Calculated properties

1. Li3LaAt6 (space group C2), neutral Li vacancy (site 2 of 3), 30-atom cell, from the pure elements: DFT (PBEsol) formation enthalpy 2.9 eV